When CaTcF<sub>6</sub> (R-3) (-1% equibiaxial strain in (0001)) is calculated with DFT-r2SCAN (remark: doubtful: the average over energy may be far from the value at the Fermi level itself, and can even change the other way), the DOS within ~0.2 eV of E<sub>F</sub> is 1.918 states/eV per atom.

When CoNiW<sub>2</sub>P<sub>4</sub> (P-3m1) (under an applied pressure of 3 GPa) is calculated with AM05, the DOS within ~0.2 eV of E<sub>F</sub> is 0.322 states/eV per atom.